Simulation summary

tetragonal V2Ni10AsP [#139]
functional: HSE12
remark: doubtful: it includes the strain energy of another functional's geometry
energy of mixing ΔE_mix (reference states: VNi5As and VNi5P, both in space group P4/mmm): -1.289 meV/atom